Formula & Theory & Remark & Thermochemical threshold energy at 0 K [eV] \\
\hline
gas-phase negative ion formation via e⁻ + InH(NH$_{3}$) → In(NH$_{3}$) + H⁻ & PBE0-D3(BJ)//ωB97X-D3(BJ) & not checked against measurements & 1.87 \\